Calculated properties

Task: estimate the r²SCAN+rVV10 result for MoCl5 adsorbed on a full inhibitor layer of 3-hexyne (bound by hexyne → C6H9* + H*; 2.6 per nm²), less one molecule per cell, on pristine C54-TiSi$_{2}$(001) (1.57 nm² cell) (remark: the slab has a lower form).
Answer: shortest Mo–Si distance between the molecule and the surface (Mo in the molecule, Si in the surface) 2.47 angstrom, shortest Cl–Ti distance between the molecule and the surface (Cl in the molecule, Ti in the surface) 2.38 angstrom, vertical position of the precursor's Mo atom relative to the topmost non-hydrogen atom of the unperturbed layer, positive above -1.5 angstrom and adsorbate net charge from Bader analysis -1.91 e